{"formula": "Cu8AgAu", "sg": "P2/m", "xc": "BLYP", "remark": "doubtful: it includes the strain energy of another functional's geometry", "formation energy [eV per atom]": 0.11}
{"formula": "Hf2Zr6ON", "sg": "Fm-3m", "case": "+1% strain applied along the [110] axis", "xc": "TM", "density of states within about 0.2 eV of the Fermi level [states/eV per atom]": 0.807}
{"formula": "K2MnI6", "sg": "Fm-3m", "xc": "r2SCAN", "magnetic moment [μB per atom]": 0.35}
{"formula": "CuCr2IO6", "sg": "R3", "xc": "HSE06", "calculated band gap [eV]": 2.05}
{"formula": "Cu2AuSn", "sg": "P4/mmm", "xc": "PET-OMat-S (machine-learned potential)", "remark": "without LO-TO splitting", "highest zone-center phonon [cm⁻¹]": 169}
{"formula": "2H β-GaSe", "case": "+1% strain applied along the [11-20] axis", "xc": "MACE-MPA-0+D3(BJ) (machine-learned potential)", "energy relative to the unstrained cell [meV/atom]": 0.607, "uniaxial stress, positive in tension [GPa]": 0.775}
{"formula": "Zr4C2SbS", "sg": "P-6m2", "xc": "SevenNet-l3i5 (machine-learned potential)", "lowest optical phonon at the zone centre (negative if imaginary) [cm⁻¹]": 67.34}
{"formula": "V4W5", "sg": "I4/mmm", "xc": "PET-OMat-S (machine-learned potential)", "volume [Å³ per atom]": 14.9}
{"formula": "KScC2O6", "sg": "R-3", "xc": "MN15", "calculated smallest direct gap [eV]": 7.999, "median energy of the optical transitions [eV]": 15.85}
{"formula": "Sr3WS6", "sg": "C2/m", "xc": "evGW@r²SCAN", "calculated smallest direct gap [eV]": 1.544, "median energy of the optical transitions [eV]": 3.130}
{"formula": "Dy6Al2O", "sg": "Fm-3m", "xc": "MACE-MPA-0 (machine-learned potential)", "shear modulus (Hill average) [GPa]": 38.98, "Young's modulus (Hill average) [GPa]": 98.02, "elastic constant C11 [GPa]": 113.2, "elastic constant C12 [GPa]": 44.43, "elastic constant C44 [GPa]": 42.40, "Poisson's ratio (Hill average)": 0.257}
{"formula": "SrPd4O8", "sg": "R-3m", "xc": "MACE-MPA-0 (machine-learned potential)", "remark": "without LO-TO splitting", "highest zone-center phonon [cm⁻¹]": 494}
{"formula": "Rh2Pd3", "sg": "R-3m", "case": "+0.8% strain applied along the [1-100] axis", "xc": "r2SCAN", "lattice constant a [Å]": 2.754, "lattice constant c [Å]": 33.35, "density [g/cm³]": 12.01, "mean distance to the nearest neighbour [Å]": 2.689, "shortest distance from Pd to its first shell of neighbours [Å]": 2.730, "longest distance from Pd to its first shell of neighbours [Å]": 2.783}
{"formula": "Al6Se5S", "sg": "P3m1", "case": "under 0.5 GPa", "xc": "rev-vdW-DF2", "electron effective mass [electron masses]": 0.43}
{"formula": "O1-NiO2", "case": "initial symmetry C2/m", "xc": "PBEsol+DMFT", "calculated band gap [eV]": 0.94}
{"formula": "SmNi2Sb2", "sg": "I4/mmm", "xc": "PBEsol", "remark": "not the ground state", "magnetic moment [μB per atom]": 1.15}
{"formula": "RbK2P", "sg": "P4/mmm", "case": "P4/mmm ordered phase, 67% dissimilar pairs", "xc": "SevenNet-l3i5 (machine-learned potential)", "bulk modulus [GPa]": 13}
{"formula": "Hf2ZrTiO8", "sg": "Pm", "case": "+3% uniaxial strain along [001]", "xc": "HSE06", "calculated smallest direct gap [eV]": 5.259}
{"formula": "TaTi5Co2", "sg": "P-4m2", "xc": "HSE06", "density of states within about 0.2 eV of the Fermi level [states/eV per atom]": 0.801}
{"formula": "VSn3S4Te4", "sg": "C2", "xc": "MACE-MPA-0 (machine-learned potential)", "remark": "without LO-TO splitting", "highest zone-center phonon [cm⁻¹]": 275}
{"formula": "Fe5Al", "sg": "C2/m", "case": "spin-unpolarized", "xc": "LDA", "density of states within about 0.2 eV of the Fermi level [states/eV per atom]": 1.633}
{"formula": "WV3C2N2", "sg": "P-6m2", "xc": "LDA", "magnetic moment [μB per atom]": 0.00}
{"formula": "Li3NbS3Se", "sg": "R3m", "xc": "r2SCAN", "formation energy [eV per atom]": -1.30}
{"formula": "TaW3Co8", "sg": "P-4m2", "xc": "SevenNet-l3i5 (machine-learned potential)", "volume [Å³ per atom]": 12.3}
{"formula": "Ag2Ni", "sg": "P-3m1", "xc": "PET-OMat-S (machine-learned potential)", "formation energy [eV per atom]": 0.19}
{"formula": "MgAuB4", "sg": "P6/mmm", "xc": "HSE06", "calculated band gap [eV]": 0.00}
{"formula": "Au2CuSn4", "sg": "C2/m", "case": "under 1.5 GPa", "xc": "GAM", "density of states within about 0.2 eV of the Fermi level [states/eV per atom]": 0.334}
{"formula": "LiYbAg2Sb2", "sg": "P-3m1", "case": "+3% equibiaxial strain in (0001)", "xc": "HSE06", "density of states within about 0.2 eV of the Fermi level [states/eV per atom]": 0.325}
{"formula": "NaMnAsO4", "sg": "I-4", "case": "spins up-up-down", "xc": "PBEsol+U", "largest spin moment on one atom [μB]": 3.949, "energy relative to the parallel start [meV per Mn atom]": -2.404}
{"formula": "C34H44", "sg": "P-1", "case": "under 1.5 GPa", "xc": "SCC-DFTB+LJ (tight binding)", "calculated smallest direct gap [eV]": 1.862}
{"formula": "Nb6Ga2C", "sg": "I4/mmm", "xc": "PET-OMat-S (machine-learned potential)", "formation energy [eV per atom]": -0.22}
{"formula": "HgZn4S2Se3", "sg": "R3m", "case": "-0.8% equibiaxial strain in (10-10)", "xc": "r2SCAN", "energy relative to the unstrained cell [meV/atom]": 1.079, "mean in-plane stress, positive in tension [GPa]": -0.915}